When Al_Zr–Zr_i complex in hexagonal Al3Zr4 (space group P6/mmm, No. 191) (most stable configuration found) is calculated with r2SCAN + dilute-defect thermodynamics (remark: not checked against measurements; uses lower magnetic states in which it wasn't relaxed), the effective formation energy at 300 °C in the stoichiometric crystal is 4.46 eV, the E_f^eff (300 °C, 0.2 at.% excess Al) is 3.55 eV and the E_f^eff (300 °C, 0.2 at.% excess Zr) is 5.37 eV. We ran r2SCAN + dilute-defect thermodynamics on interstitial Al in Ni5Al3 (space group Cmmm) (Al-Ni dumbbell on Ni's site, oriented about ⟨100⟩, with the a axis shorter than b) (remark: not checked against measurements) and found that its effective formation energy at 300 °C in the stoichiometric crystal is 4.55 eV, its E_f^eff (300 °C, 0.2 at.% excess Al) is 4.28 eV and its E_f^eff (300 °C, 0.2 at.% excess Ni) is 4.82 eV. When Re on the Al site in tetragonal AlRe2 (space group I4/mmm, No. 139) is calculated with RPBE + dilute-defect thermodynamics (remark: not checked against measurements), the effective formation energy at 300 °C in the stoichiometric crystal is 1.33 eV, the E_f^eff (300 °C, 0.2 at.% excess Al) is 2.65 eV and the E_f^eff (300 °C, 0.2 at.% excess Re) is 0.00 eV. We ran RPBE + dilute-defect thermodynamics on Os on the Al site in tetragonal Al3Os2 (space group I4/mmm, No. 139) (Wyckoff multiplicity 2, site symmetry 4/mmm) (remark: not checked against measurements; uses lower magnetic states in which it wasn't relaxed) and found that its effective formation energy at 300 °C in the stoichiometric crystal is 1.28 eV, its E_f^eff (300 °C, 0.2 at.% excess Al) is 2.57 eV and its E_f^eff (300 °C, 0.2 at.% excess Os) is 0.00 eV. When Pd on the Si site in hexagonal palladium silicide (space group P-62m, No. 189) (Wyckoff multiplicity 2, site symmetry -6.., lowest-energy configuration found) is calculated with RPBE + dilute-defect thermodynamics (remark: not checked against measurements; the crystal distorts easily, so it may depend on the cell), the effective formation energy at 300 °C in the stoichiometric crystal is 1.42 eV, the E_f^eff (300 °C, 0.2 at.% excess Pd) is -0.03 eV and the E_f^eff (300 °C, 0.2 at.% excess Si) is 2.24 eV. We ran PBEsol + dilute-defect thermodynamics on a vacant Al site in cubic purple plague (space group Fm-3m, No. 225) (remark: the same calculation in r2SCAN missed its lab check on diffusion in compounds) and found that its effective formation energy at 300 °C in the stoichiometric crystal is 1.62 eV, its E_f^eff (300 °C, 0.2 at.% excess Al) is 2.05 eV and its E_f^eff (300 °C, 0.2 at.% excess Au) is 1.16 eV. When the Al self-interstitial in monoclinic AlCu (space group C2/m, No. 12) (most favourable hollow-site position identified, excluding dumbbell configurations, for the cell choice with β = 125°) is calculated with r2SCAN + dilute-defect thermodynamics (remark: not checked against measurements), the effective formation energy at 300 °C in the stoichiometric crystal is 1.55 eV, the E_f^eff (300 °C, 0.2 at.% excess Al) is 1.28 eV and the E_f^eff (300 °C, 0.2 at.% excess Cu) is 1.76 eV. When Ru on the Al site in tetragonal Al3Ru2 (space group I4/mmm, No. 139) (Wyckoff multiplicity 2, site symmetry 4/mmm) is calculated with RPBE + dilute-defect thermodynamics (remark: not checked against measurements; uses lower magnetic states in which it wasn't relaxed), the effective formation energy at 300 °C in the stoichiometric crystal is 1.78 eV, the E_f^eff (300 °C, 0.2 at.% excess Al) is 3.54 eV and the E_f^eff (300 °C, 0.2 at.% excess Ru) is -0.01 eV. We ran r2SCAN + dilute-defect thermodynamics on a vacant Ti site in orthorhombic titanium monosilicide (space group Pnma, No. 62) (remark: this method missed its lab check on diffusion in compounds; uses lower magnetic states in which it wasn't relaxed) and found that its effective formation energy at 300 °C in the stoichiometric crystal is 2.31 eV, its E_f^eff (300 °C, 0.2 at.% excess Si) is 0.47 eV and its E_f^eff (300 °C, 0.2 at.% excess Ti) is 4.00 eV. When the Si self-interstitial in orthorhombic calcium monosilicide (space group Cmcm, No. 63) (non-split, open-site interstitial, lowest E_f of those found) is calculated with r2SCAN + dilute-defect thermodynamics (remark: not checked against measurements; uses lower magnetic states in which it wasn't relaxed), the effective formation energy at 300 °C in the stoichiometric crystal is 2.56 eV, the E_f^eff (300 °C, 0.2 at.% excess Ca) is 3.97 eV and the E_f^eff (300 °C, 0.2 at.% excess Si) is 1.40 eV. We ran PBEsol + dilute-defect thermodynamics on a vacant Al site in cubic CaAl2 (space group Fd-3m, No. 227) (remark: the same calculation in r2SCAN missed its lab check on diffusion in compounds) and found that its effective formation energy at 300 °C in the stoichiometric crystal is 1.30 eV, its E_f^eff (300 °C, 0.2 at.% excess Al) is 1.75 eV and its E_f^eff (300 °C, 0.2 at.% excess Ca) is 0.76 eV. When the vanadium self-interstitial in tetragonal vanadium trialuminide (space group I4/mmm, No. 139) (V-V dumbbell on V site, lowest-energy form found, D0_22 structure) is calculated with PBEsol + dilute-defect thermodynamics (remark: not checked against measurements), the effective formation energy at 300 °C in the stoichiometric crystal is 4.76 eV, the E_f^eff (300 °C, 0.2 at.% excess Al) is 6.02 eV and the E_f^eff (300 °C, 0.2 at.% excess V) is 3.81 eV. We ran PBEsol + dilute-defect thermodynamics on interstitial V in VSi2 (space group P6222) (in an open site, not as a dumbbell, lowest such form found) (remark: not checked against measurements) and found that its effective formation energy at 300 °C in the stoichiometric crystal is 5.59 eV, its E_f^eff (300 °C, 0.2 at.% excess Si) is 7.69 eV and its E_f^eff (300 °C, 0.2 at.% excess V) is 4.20 eV. When Si on the Ti site in orthorhombic titanium disilicide (space group Fddd, No. 70) (axes labelled so that c > b > a) is calculated with PBEsol + dilute-defect thermodynamics (remark: not checked against measurements), the effective formation energy at 300 °C in the stoichiometric crystal is 2.83 eV, the E_f^eff (300 °C, 0.2 at.% excess Si) is 0.00 eV and the E_f^eff (300 °C, 0.2 at.% excess Ti) is 5.35 eV. We ran PBEsol + dilute-defect thermodynamics on the Ni self-interstitial in orthorhombic dinickel silicide (space group Pnma, No. 62) (two Ni atoms sharing one Ni site, pair axis roughly ∥ ⟨001⟩) (remark: not checked against measurements) and found that its effective formation energy at 300 °C in the stoichiometric crystal is 3.32 eV, its E_f^eff (300 °C, 0.2 at.% excess Ni) is 3.01 eV and its E_f^eff (300 °C, 0.2 at.% excess Si) is 4.11 eV. When Ca on the Si site in rhombohedral calcium disilicide (space group R-3m, No. 166) (Wyckoff multiplicity 6, site symmetry 3m, lowest-energy configuration found) is calculated with PBEsol + dilute-defect thermodynamics (remark: not checked against measurements), the effective formation energy at 300 °C in the stoichiometric crystal is 4.06 eV, the E_f^eff (300 °C, 0.2 at.% excess Ca) is 0.84 eV and the E_f^eff (300 °C, 0.2 at.% excess Si) is 5.34 eV.